Relaxed structures from a DFT study of a free-standing (001) film of 6 cation layers cut from antipolar orthorhombic (Pbca) HfO2; indexed on a 10.0 × 5.2 × 5.0 Å cell, bare, doped with 2 Gd for Hf and 1 O vacancy per 52 Å² cell

They can include metastable forms, forms that only their symmetry keeps from distorting, and reference structures, such as a clean host or a free molecule. Many lattices were held, and may come from another functional. Learned potentials proposed many of the starting structures, and made any amorphous part.

A film (2 Gd, 22 Hf and 47 O atoms), relaxed in r2SCAN+rVV10:
71
Lattice="5.2154 0 0 0 9.9764 0 0 0 30.6" pbc="T T F"
O 1.602 2.055 7.015
O 4.209 2.962 7.013
Hf 5.166 1.536 7.971
Hf 2.561 3.477 7.974
O 3.873 0.032 8.761
O 1.266 4.974 8.778
O 3.768 5.133 8.871
O 1.159 9.849 8.854
O 1.069 2.449 9.474
O 3.678 2.557 9.469
Hf 2.493 0.903 10.021
Hf 5.098 4.1 10.036
Hf 2.477 6.088 10.119
Hf 5.089 8.894 10.107
O 0.66 7.076 10.643
O 3.264 7.91 10.63
O 4.058 0.242 11.347
O 1.447 4.768 11.371
O 3.914 5.258 11.407
O 1.309 9.734 11.387
O 2.065 2.062 12.03
O 4.67 2.954 12.017
Hf 0.266 6.146 12.613
Hf 2.868 8.823 12.592
Hf 0.274 1.227 12.653
Hf 2.885 3.786 12.666
O 2.032 7.087 13.235
O 4.648 7.896 13.2
O 3.941 0.235 13.848
O 1.333 4.764 13.895
O 4.064 5.24 13.92
O 1.457 9.756 13.877
O 3.35 2.91 14.545
O 0.73 2.099 14.563
Hf 2.506 6.115 15.141
Hf 5.14 8.833 15.085
Hf 2.527 1.143 15.154
Hf 5.114 3.867 15.2
O 3.371 7.868 15.73
O 0.752 7.098 15.791
O 4.071 0.216 16.345
O 1.438 4.757 16.434
O 1.355 9.745 16.375
O 3.934 5.238 16.455
O 2.058 2.098 17.057
O 4.628 2.917 17.074
Hf 0.276 1.167 17.607
Hf 2.881 8.756 17.592
Hf 2.858 3.863 17.74
Hf 0.278 6.182 17.703
O 2.064 7.074 18.306
O 4.624 7.888 18.402
O 3.887 0.243 18.82
O 1.439 9.663 18.878
O 1.375 4.826 18.979
O 4.062 5.254 18.993
O 0.607 1.912 19.498
O 3.126 2.93 19.654
Hf 2.444 1.107 20.043
Hf 5.061 9.176 20.218
Gd 5.119 3.777 20.35
Hf 2.583 6.029 20.259
O 1.217 7.593 20.884
O 3.836 7.671 21.152
O 3.735 0.295 21.398
O 1.145 0.22 21.475
O 1.292 5.11 21.585
O 3.831 5.159 21.692
Hf 0.043 6.512 22.179
Gd 2.348 8.817 22.505
O 0.751 7.654 23.587

A film (2 Gd, 22 Hf and 47 O atoms), relaxed in r2SCAN+rVV10:
71
Lattice="5.2154 0 0 0 9.9764 0 0 0 30.6" pbc="T T F"
O 1.575 2.02 7.018
O 4.181 2.926 7.016
Hf 5.139 1.502 7.975
Hf 2.533 3.443 7.977
O 3.846 -0.001 8.767
O 1.239 4.941 8.779
O 3.741 5.1 8.871
O 1.132 9.816 8.859
O 1.042 2.415 9.477
O 3.651 2.524 9.473
Hf 2.465 0.87 10.026
Hf 5.072 4.067 10.037
Hf 2.451 6.056 10.12
Hf 5.062 8.861 10.111
O 0.632 7.043 10.643
O 3.238 7.877 10.634
O 4.031 0.209 11.353
O 1.421 4.735 11.37
O 3.888 5.224 11.406
O 1.281 9.7 11.392
O 2.038 2.027 12.034
O 4.644 2.92 12.02
Hf 0.237 6.117 12.612
Hf 2.844 8.792 12.598
Hf 0.246 1.193 12.658
Hf 2.859 3.752 12.666
O 2.008 7.052 13.227
O 4.622 7.865 13.208
O 3.915 0.203 13.857
O 1.305 4.73 13.892
O 4.037 5.205 13.916
O 1.43 9.722 13.885
O 3.322 2.879 14.548
O 0.701 2.067 14.568
Hf 2.477 6.088 15.128
Hf 5.113 8.806 15.1
Hf 2.499 1.111 15.162
Hf 5.087 3.834 15.197
O 3.337 7.838 15.736
O 0.726 7.063 15.775
O 4.04 0.197 16.355
O 1.412 4.737 16.432
O 3.902 5.21 16.445
O 1.327 9.718 16.387
O 2.033 2.077 17.06
O 4.603 2.897 17.082
Hf 0.252 1.148 17.614
Hf 2.88 8.724 17.607
Hf 2.83 3.848 17.74
Hf 0.221 6.15 17.685
O 4.642 7.89 18.308
O 1.995 7.075 18.373
O 3.896 0.206 18.845
O 1.452 9.654 18.885
O 1.309 4.788 18.971
O 3.991 5.257 18.99
O 0.599 1.889 19.507
O 3.094 2.917 19.655
Hf 2.449 1.092 20.053
Hf 5.153 9.177 20.234
Gd 5.066 3.76 20.346
Hf 2.424 6.017 20.255
O 3.781 7.645 20.894
O 1.177 7.617 21.135
O 3.828 0.287 21.415
O 1.238 0.226 21.491
O 1.126 5.118 21.622
O 3.673 5.134 21.639
Hf 4.955 6.51 22.174
Gd 2.666 8.822 22.501
O 4.293 7.674 23.584

A film (2 Gd, 22 Hf and 47 O atoms), relaxed in r2SCAN+rVV10:
71
Lattice="5.2154 0 0 0 9.9764 0 0 0 30.8" pbc="T T F"
O 1.581 2.037 7.009
O 4.188 2.941 7.008
Hf 5.148 1.519 7.968
Hf 2.54 3.46 7.968
O 3.855 0.017 8.765
O 1.247 4.961 8.768
O 3.749 5.118 8.859
O 1.141 9.836 8.857
O 1.052 2.436 9.466
O 3.66 2.542 9.466
Hf 2.474 0.891 10.023
Hf 5.081 4.087 10.025
Hf 2.461 6.074 10.109
Hf 5.069 8.881 10.108
O 0.642 7.062 10.636
O 3.249 7.894 10.633
O 4.039 0.226 11.353
O 1.431 4.753 11.356
O 3.898 5.241 11.394
O 1.29 9.716 11.392
O 2.047 2.044 12.014
O 4.654 2.936 12.014
Hf 0.248 6.14 12.6
Hf 2.854 8.814 12.597
Hf 0.259 1.212 12.652
Hf 2.866 3.769 12.655
O 2.018 7.075 13.222
O 4.627 7.882 13.215
O 3.925 0.224 13.865
O 1.318 4.756 13.87
O 4.048 5.222 13.898
O 1.44 9.736 13.894
O 0.722 2.087 14.54
O 3.329 2.892 14.542
Hf 2.503 6.113 15.117
Hf 5.111 8.84 15.105
Hf 2.499 1.129 15.169
Hf 5.106 3.851 15.173
O 0.74 7.094 15.771
O 3.352 7.863 15.762
O 4.046 0.219 16.384
O 1.434 4.752 16.389
O 3.927 5.217 16.418
O 1.318 9.735 16.412
O 2.021 2.076 17.048
O 4.63 2.895 17.046
Hf 2.862 8.76 17.636
Hf 0.244 1.149 17.68
Hf 2.852 3.822 17.678
Hf 0.272 6.196 17.65
O 2.039 7.06 18.324
O 4.611 7.865 18.401
O 3.907 0.208 18.886
O 1.319 4.769 18.902
O 4.045 5.23 18.926
O 1.417 9.708 18.924
O 3.284 2.861 19.543
O 0.668 2.103 19.557
Hf 2.452 1.09 20.115
Hf 5.067 3.88 20.124
Hf 2.522 5.939 20.299
Hf 5.043 9.001 20.299
O 1.17 7.442 20.97
O 3.782 7.496 21.228
O 3.735 0.197 21.405
O 1.196 4.791 21.412
O 1.116 0.14 21.45
O 3.787 4.803 21.453
Gd 0.001 6.235 22.513
Gd 2.333 8.709 22.521
O 1.16 7.479 23.792

A film (2 Gd, 22 Hf and 47 O atoms), relaxed in r2SCAN+rVV10:
71
Lattice="5.2154 0 0 0 9.9764 0 0 0 30.6" pbc="T T F"
O 1.545 2.005 6.99
O 4.15 2.916 6.979
Hf 5.103 1.486 7.937
Hf 2.503 3.428 7.945
O 3.812 9.951 8.711
O 1.206 4.915 8.766
O 1.095 9.789 8.804
O 3.707 5.076 8.857
O 3.618 2.497 9.431
O 1.004 2.388 9.451
Hf 2.433 0.84 9.969
Hf 5.033 4.04 10.021
Hf 2.411 6.028 10.104
Hf 5.03 8.831 10.06
O 0.599 7.019 10.625
O 3.197 7.856 10.58
O 3.995 0.182 11.293
O 1.246 9.684 11.333
O 1.381 4.71 11.365
O 3.851 5.21 11.398
O 2.013 2.006 12.015
O 4.602 2.904 11.966
Hf 2.799 8.754 12.536
Hf 0.206 1.177 12.593
Hf 0.209 6.075 12.613
Hf 2.828 3.739 12.653
O 4.574 7.828 13.146
O 1.972 7.028 13.213
O 3.882 0.164 13.788
O 1.377 9.689 13.814
O 1.285 4.705 13.915
O 4.004 5.185 13.926
O 0.673 2.062 14.486
O 3.319 2.85 14.511
Hf 2.449 1.099 15.038
Hf 5.074 8.762 15.015
Hf 5.057 3.806 15.217
Hf 2.452 6.075 15.15
O 0.645 7.022 15.719
O 3.294 7.858 15.72
O 4.085 0.204 16.299
O 1.273 9.629 16.332
O 1.338 4.751 16.483
O 3.853 5.223 16.48
O 2.089 1.869 16.891
O 4.734 2.862 17.091
Hf 2.878 8.992 17.516
Hf 0.33 1.123 17.62
Hf 0.182 6.068 17.607
Gd 2.747 3.611 17.936
O 1.668 7.38 18.193
O 4.161 7.616 18.452
O 4.048 0.314 18.874
O 1.596 9.868 18.893
O 4.155 5.099 19.129
O 1.408 5.05 19.187
O 1.084 2.305 19.434
Hf 2.766 6.512 19.653
Hf 2.647 0.996 20.342
O 3.557 2.809 20.281
Hf 0.053 3.813 20.308
Gd 0.069 8.896 20.268
O 1.491 7.216 21.104
O 4.026 7.192 21.143
O 1.388 0.067 21.586
O 3.811 9.825 21.569
O 0.28 4.616 22.059
Hf 2.573 8.366 22.465
Hf 5.162 6.518 22.715
O 0.968 7.952 23.527
O 3.542 7.04 23.621

A film (2 Gd, 22 Hf and 47 O atoms), relaxed in r2SCAN+rVV10:
71
Lattice="5.2154 0 0 0 9.9764 0 0 0 30.7" pbc="T T F"
O 1.561 2.051 7.014
O 4.171 2.962 7.019
Hf 5.128 1.537 7.975
Hf 2.517 3.479 7.97
O 3.831 0.045 8.783
O 1.223 4.983 8.752
O 3.722 5.147 8.845
O 1.117 9.859 8.873
O 1.028 2.459 9.47
O 3.631 2.57 9.479
Hf 2.445 0.915 10.04
Hf 5.059 4.116 10.01
Hf 2.439 6.104 10.099
Hf 5.039 8.905 10.122
O 0.605 7.077 10.609
O 3.222 7.921 10.639
O 1.407 4.774 11.338
O 4.009 0.25 11.378
O 3.871 5.254 11.375
O 1.262 9.734 11.41
O 2.018 2.059 12.026
O 4.635 2.955 12.038
Hf 2.84 3.786 12.64
Hf 0.213 6.178 12.569
Hf 2.832 8.857 12.629
Hf 0.231 1.222 12.675
O 1.994 7.093 13.153
O 4.607 7.913 13.219
O 1.294 4.789 13.845
O 3.906 0.265 13.907
O 4.019 5.247 13.862
O 1.402 9.759 13.923
O 0.701 2.116 14.569
O 3.312 2.92 14.552
Hf 2.49 6.18 15.041
Hf 5.085 3.881 15.115
Hf 2.464 1.152 15.21
Hf 5.064 8.858 15.161
O 0.714 7.08 15.739
O 3.238 7.944 15.65
O 3.943 0.221 16.445
O 1.49 4.797 16.374
O 3.896 5.335 16.383
O 1.27 9.733 16.453
O 2.155 2.145 17.082
O 4.747 3.195 17.055
Hf 0.279 6.034 17.554
Hf 2.792 8.852 17.621
Hf 2.923 3.869 17.654
Gd 0.144 1.282 17.848
O 4.455 7.725 17.964
O 1.775 7.199 18.567
O 1.425 4.672 19.008
O 4.114 5.262 19.023
O 1.551 9.88 19.044
O 3.937 0.012 19.137
O 3.545 2.759 19.507
Gd 0.129 8.425 19.801
O 0.841 2.096 20.239
Hf 2.602 1.115 20.271
Hf 5.161 3.885 20.287
Hf 2.558 5.822 20.423
O 3.898 7.393 21.191
O 1.4 7.328 21.272
O 3.846 4.787 21.591
O 1.139 4.895 21.62
O 2.752 0.108 21.959
Hf 5.075 6.388 22.554
Hf 2.497 8.22 22.759
O 0.815 7.812 23.621
O 3.526 6.843 23.686

A film (2 Gd, 22 Hf and 47 O atoms), relaxed in r2SCAN+rVV10:
71
Lattice="5.2154 0 0 0 9.9764 0 0 0 30.7" pbc="T T F"
O 1.481 2.042 7.025
O 4.09 2.949 7.035
Hf 5.051 1.529 7.992
Hf 2.435 3.471 7.984
O 3.755 0.041 8.813
O 1.145 4.983 8.758
O 3.644 5.144 8.851
O 1.041 9.858 8.904
O 0.952 2.46 9.478
O 3.553 2.569 9.498
Hf 4.982 4.116 10.016
Hf 2.367 0.917 10.069
Hf 2.364 6.102 10.107
Hf 4.961 8.905 10.151
O 0.532 7.078 10.629
O 3.15 7.913 10.671
O 1.33 4.774 11.339
O 3.931 0.247 11.412
O 3.796 5.249 11.38
O 1.185 9.724 11.444
O 1.938 2.052 12.013
O 4.562 2.949 12.06
Hf 2.756 3.781 12.64
Hf 0.134 6.179 12.582
Hf 0.163 1.219 12.7
Hf 2.76 8.858 12.66
O 1.909 7.106 13.192
O 4.522 7.904 13.263
O 1.216 4.794 13.833
O 3.928 5.244 13.861
O 3.836 0.253 13.961
O 1.339 9.748 13.972
O 3.223 2.896 14.533
O 0.654 2.107 14.557
Hf 5.001 3.858 15.086
Hf 2.41 6.17 15.06
Hf 5.002 8.859 15.197
Hf 2.392 1.151 15.263
O 0.634 7.079 15.772
O 3.197 7.909 15.769
O 1.42 4.753 16.337
O 3.825 5.305 16.381
O 3.887 0.203 16.53
O 1.188 9.712 16.524
O 4.64 3.087 16.938
O 2.072 2.092 17.139
Hf 0.217 5.947 17.56
Hf 2.88 3.832 17.666
Hf 2.731 8.866 17.655
Gd 0.081 1.347 17.983
O 4.212 7.55 18.252
O 1.492 7.324 18.513
O 1.384 4.657 18.895
O 4.155 5.06 18.941
O 1.486 9.83 19.168
O 3.952 9.893 19.239
O 3.61 2.676 19.503
Hf 0.1 8.429 19.709
Hf 2.587 1.151 20.349
O 0.869 2.141 20.283
Gd 2.667 6.058 20.294
Hf 0.016 3.976 20.384
O 4.014 7.701 21.142
O 1.329 7.784 21.222
O 1.3 4.994 21.543
O 4.084 5.034 21.69
O 2.772 0.364 22.109
Hf 0.193 6.556 22.52
Hf 2.842 8.403 22.741
O 1.777 6.999 23.595
O 4.418 7.849 23.675

A film (2 Gd, 22 Hf and 47 O atoms), relaxed in r2SCAN+rVV10:
71
Lattice="5.2154 0 0 0 9.9764 0 0 0 30.7" pbc="T T F"
O 1.515 2.045 7.004
O 4.124 2.956 7.009
Hf 5.08 1.531 7.965
Hf 2.469 3.473 7.96
O 1.176 4.977 8.743
O 3.782 0.04 8.773
O 3.675 5.141 8.836
O 1.068 9.853 8.862
O 0.979 2.452 9.461
O 3.583 2.565 9.469
Hf 2.397 0.909 10.029
Hf 5.011 4.11 10.001
Hf 2.391 6.098 10.089
Hf 4.99 8.9 10.111
O 0.557 7.072 10.598
O 3.173 7.916 10.628
O 1.36 4.768 11.327
O 3.96 0.246 11.367
O 3.824 5.25 11.366
O 1.213 9.73 11.399
O 1.969 2.054 12.019
O 4.585 2.95 12.029
Hf 2.791 3.782 12.632
Hf 0.165 6.173 12.559
Hf 2.782 8.852 12.617
Hf 0.182 1.218 12.665
O 1.946 7.087 13.141
O 4.559 7.909 13.207
O 1.243 4.783 13.834
O 3.856 0.261 13.895
O 3.972 5.242 13.854
O 1.353 9.755 13.91
O 3.263 2.917 14.547
O 0.649 2.112 14.566
Hf 2.443 6.174 15.03
Hf 5.037 3.878 15.112
Hf 5.014 8.852 15.148
Hf 2.416 1.147 15.198
O 3.188 7.939 15.637
O 0.667 7.078 15.729
O 3.892 0.213 16.43
O 1.441 4.792 16.356
O 3.845 5.334 16.379
O 1.221 9.73 16.435
O 2.114 2.138 17.079
O 4.7 3.199 17.063
Hf 0.237 6.036 17.544
Hf 2.867 3.868 17.65
Hf 2.736 8.849 17.61
Gd 0.095 1.274 17.827
O 4.404 7.727 17.952
O 1.727 7.207 18.563
O 1.372 4.695 18.969
O 4.069 5.264 19.019
O 1.491 9.872 19.021
O 3.874 0.028 19.134
O 3.457 2.802 19.548
Gd 0.064 8.431 19.793
O 0.759 2.086 20.175
Hf 2.523 1.122 20.255
Hf 5.137 3.896 20.267
Hf 2.56 5.827 20.414
O 3.816 7.356 21.167
O 1.313 7.366 21.27
O 1.234 4.813 21.551
O 3.935 4.863 21.644
O 2.57 0.107 21.946
Hf 0.085 6.359 22.574
Hf 2.696 8.197 22.722
O 4.333 7.754 23.623
O 1.632 6.846 23.696

A film (2 Gd, 22 Hf and 47 O atoms), relaxed in r2SCAN+rVV10:
71
Lattice="5.2154 0 0 0 9.9764 0 0 0 30.5" pbc="T T F"
O 1.751 2.336 6.982
O 4.415 3.283 7.802
Hf 0.209 1.584 7.99
Hf 2.509 3.684 8.243
O 1.267 5.248 8.642
O 3.661 5.545 8.785
O 3.925 0.513 9.042
O 1.219 0.098 9.061
O 1.057 2.66 9.448
Hf 5.015 4.451 9.775
O 3.411 3.074 10.188
Hf 2.422 6.377 10.175
Hf 5.048 9.166 10.336
Hf 2.42 1.164 10.383
O 0.639 7.343 10.507
O 3.275 8.13 10.791
O 1.278 5.003 11.241
O 3.947 5.431 11.357
O 1.289 9.771 11.635
O 3.96 0.498 11.683
O 1.425 2.219 11.944
Gd 2.762 3.829 12.531
Hf 0.2 6.148 12.708
Hf 2.85 8.825 12.829
Hf 0.249 1.145 13.165
O 2.013 7.064 13.312
O 4.633 7.835 13.324
O 3.998 2.568 13.927
O 1.259 4.796 13.941
O 4.022 5.2 14.016
O 1.425 9.698 14.123
O 4.011 9.95 14.175
O 1.096 2.249 14.691
Hf 5.143 3.813 15.223
Hf 2.535 6.008 15.26
Hf 5.208 8.678 15.353
Gd 2.773 1.188 15.552
O 0.756 6.898 15.938
O 3.373 7.694 15.942
O 1.507 4.559 16.51
O 3.978 5.044 16.568
O 1.415 9.59 16.684
O 4.207 9.862 16.729
O 4.423 2.562 16.918
O 1.913 2.012 17.542
Hf 0.279 6.042 17.827
Hf 0.266 0.954 17.942
Hf 2.879 3.713 17.901
Hf 2.891 8.579 17.857
O 2.076 6.831 18.477
O 4.679 7.71 18.531
O 3.888 0.074 19.146
O 1.285 4.554 19.084
O 4.059 5.033 19.122
O 1.426 9.562 19.185
O 3.28 2.751 19.856
O 0.612 1.897 19.953
Hf 2.461 0.936 20.407
Hf 5.085 3.732 20.416
Hf 2.487 5.728 20.465
Hf 5.082 8.92 20.515
O 3.661 7.372 21.046
O 1.067 7.265 21.053
O 1.171 4.698 21.64
O 3.874 4.855 21.729
O 3.74 9.957 21.671
O 1.25 9.787 21.768
Hf 5.167 6.349 22.549
Hf 2.543 8.288 22.548
O 1.592 6.864 23.518
O 4.207 7.776 23.494
